Crystal, Space group, System, Functional, Remark, Result
amorphous In-Ga-Zn-O (In:Ga:Zn = 4:2:3), -, "O atom (bonded to 3 In and 1 Zn at 2.06 to 2.20 Å), sample 5, generated by quenching, no defect introduced", HSE06 on r2SCAN geometries, such values missed their lab check; a learned potential made the glass, quadrupole coupling C_Q of ¹⁷O -1.17 MHz
clean NiSi(010) slab (Miller indices referred to the Pnma cell with b shortest), -, "surface Si atom (bonded to 4 Ni and Si, and to Si of the adsorbate; 0.1 Å above the adsorbate-free surface's top heavy atom) beside reacted SiBr4 (split into Br3Si (on Ni and Si) and Br (on Si)), 0.89 nm⁻² coverage", RPBE ΔSCF on r2SCAN+rVV10 geometries, "its lab check passed, but had no case like this; the thin slab distorts; the surface is metastable, as it has a lower form; other products may be lower", "core-level Si 2p3/2 binding energy (from the Fermi level, calibrated to one measured line) 99.38 eV; core-level Si 2p3/2 binding-energy shift (relative to the substrate's own line) -0.30 eV"
cubic diamond (C), -, La_C, r2SCAN with HSE06 band edges, not converged with the cell's size; this method missed its lab check on levels, zero phonon line (hole capture at charge -1) 2.91 eV; relaxation energy (hole capture at charge -1) 0.40 eV; mean phonon energy (hole capture at charge -1) 62 meV; lower bound on the Huang Rhys factor (hole capture at charge -1) 6.5; classical barrier to nonradiative capture (hole capture at charge -1) 3.89 eV; emission width at 300 K (hole capture at charge -1) 0.41 eV
H2O adsorbed on bare Nb(110), -, "coverage 0.81 per nm², intact", vdW-DF2, "the same calculation in r2SCAN+rVV10 missed its lab check; at best metastable, as a reacted form is lower in r2SCAN+rVV10", adsorption energy (negative if bound) -0.52 eV
a-Ga2O3, -, one He atom, r2SCAN on r2SCAN+rVV10 geometries, not checked against measurements; a learned potential made the glass, "solution energy at the lowest site (from the free gas, negative if bound, median over 5 cells) 0.17 eV"
gaseous MnO3Cl, -, name: chlorotrioxomanganese, r2SCAN-D4//ωB97X-D3(BJ), not checked against measurements, anion vertical detachment energy 3.58 eV
layered hexagonal (held flat) AlN with Sc on 16.7% of the cation sites, -, "clamped to the wurtzite phase's (0001) plane at +2% biaxial strain, one quasi-random Al40Sc8N48 cell", GGA-PBEsol, not checked against measurements, energy relative to the wurtzite film 157.7 meV per formula unit
PtSi, Pnma, "free-standing 1.03 nm diameter [010] nanowire, 20 atoms per repeat, as Pt10Si10, 300 K, current along the wire", PBEsol + non-self-consistent spin-orbit coupling on rescaled r2SCAN geometries, not checked against measurements, ballistic conductance (Fermi level shifted by -0.2 eV) 5.03 G₀; ballistic conductance (Fermi level shifted by -0.1 eV) 5.11 G₀; ballistic conductance (Fermi level shifted by +0.1 eV) 5.85 G₀; ballistic conductance (Fermi level shifted by +0.2 eV) 5.17 G₀
low-cristobalite SiO2 (101) facet terminated by single silanols at 4.9/nm², -, "S atom (in Br2HHfS; bonded to H and Hf; accepting an H bond from O) of the adsorbed product of the step O-HfBr3* + H2S → O-HfBr2(SH)* + HBr (earlier: HfBr4 binds at O-H and loses Br as HBr), 0.61 nm⁻² coverage", r2SCAN ΔSCF on r2SCAN+rVV10 geometries, not checked against measurements; the product may have lower forms, core-level S 2p3/2 binding-energy shift (relative to S bonded to 2 H in gaseous H2S) -2.29 eV; initial-state part of the S 2p3/2 shift (relative to S bonded to 2 H in gaseous H2S) -0.34 eV; final-state (screening) part of the S 2p3/2 shift (relative to S bonded to 2 H in gaseous H2S) -1.95 eV
amorphous In-Ga-Zn-O (In:Ga:Zn = 1:3:6), -, "O atom (bonded to 2 In, 1 Ga and 1 Zn; 2.98 Å from the defect) at an O vacancy (charge 0; the missing O was bonded to 1 In, 2 Ga and 1 Zn; nearest metals Ga at 1.6 Å, Ga at 1.7 Å, Zn at 1.8 Å, In at 2.8 Å and Ga at 3.2 Å)", HSE06 on r2SCAN geometries, such values missed their lab check; a learned potential made the glass, quadrupole coupling C_Q of ¹⁷O -2.72 MHz
amorphous InGaZnO4 (cooled at 3 K/ps), -, "In atom (bonded to 5 O; 3.41 Å from the defect) at an O vacancy holding two H (charge 0; as two H on metals; the missing O was bonded to 3 Ga; nearest metals Ga at 1.6 Å, Ga at 2.1 Å, Ga at 2.8 Å, Ga at 2.9 Å and Zn at 3.3 Å)", LAK on r2SCAN geometries, "such values missed their lab check, which had only other elements; a learned potential made the glass; includes a lasting rearrangement of the glass", quadrupole coupling C_Q of ¹¹⁵In -236 MHz
the gas-phase dissociative electron attachment e⁻ + TiCp(OH)3 → Ti(OH)3⁻ + Cp, -, -, r2SCAN-D4//ωB97X-D3(BJ), not checked against measurements, thermochemical threshold energy at 0 K 2.94 eV